Ba2SrCa3Te6 (C2/m) by r2SCAN + SOC => intrinsic Seebeck coefficient at 900 K -264 μV K⁻¹
ErMnO3 (Pnma) by HSE06 => electronic part of the relative permittivity (εel) 4.90, optical index n 2.21, optical anisotropy Δn 0.084, normal-incidence reflectance below the band gap 0.143, electronic polarisability 7.50 Å³ per formula unit
SrLaMnO4 (Cmcm) by r2SCAN+U (remark: has imaginary modes; may be too low, without LO-TO splitting) => high-frequency edge of the phonon DOS 661 1/cm
TbNi4B (P6/mmm) by r2SCAN => resistivity temperature coefficient α at room temperature 0.38 % per K, specific electrical resistance at 77 K 2.7 uOhm cm, 8 nm wire resistivity at room temperature along the best of three axes 16 uOhm cm, current-weighted electron mean free path at room temperature 9.4 nm, Drude relaxation time at room temperature 20 fs, electronic thermal conductivity LσT at room temperature (Wiedemann–Franz) 40 W/(m K)
LaAuSn (F-43m) by r2SCAN (remark: signs depend on the cell's orientation) => piezoelectric polarisation per unit strain, e14 0.33 C/m2
YMn3Al4O12 (Im-3), at 600 K by r2SCAN+U => lattice thermal conductivity (kL) 5.5 W/(m K), isotopically pure lattice thermal conductivity 5.9 W/(m K), κL at 100 nm grain size 4.3 W/(m K), phonon thermal diffusivity 1.4 mm²/s, constant-volume heat capacity 4.06 MJ/(m³ K), heat-capacity-weighted mean anharmonic linewidth relative to frequency (%) 2.9
Ba3P4O13 (P-1), electrons by HSE06 + SOC => thermoelectric power (TEP) at 600 K with doping of 1e+18 per cubic centimetre -494 μV K⁻¹, thermoelectric power (TEP) at 600 K with doping of 1e+19 per cubic centimetre -298 μV K⁻¹, thermoelectric power (TEP) at 600 K with doping of 1e+20 per cubic centimetre -124 μV K⁻¹
ordered Sn0.75Ge0.25S (Pm) by r2SCAN and r2SCAN+rVV10 (remark: signs depend on the cell's orientation) => linear electro-optic coefficient r33 -2.64 pm/V, linear electro-optic coefficient r62 -1.81 pm/V, linear electro-optic coefficient r13 -1.08 pm/V, linear electro-optic coefficient r23 -0.97 pm/V, linear electro-optic coefficient r11 0.88 pm/V, linear electro-optic coefficient r51 -0.69 pm/V